TASK gives near-interface Ga_Hf in an a-HfO<sub>2</sub>/a-InGaZn<sub>4</sub>O<sub>7</sub> stack (layer: amorphous HfO<sub>2</sub>, distance from interface 2: 2.1 Å, bonded atoms: 8 O) (remark: one site in one model; a metastable level in HSE06; involves a charge at which the stack's own anions bond to each other; the same calculation in HSE06 missed its lab check) a +1/0 trap level above the valence band edge of amorphous InGaZn<sub>4</sub>O<sub>7</sub> of 1.25 eV.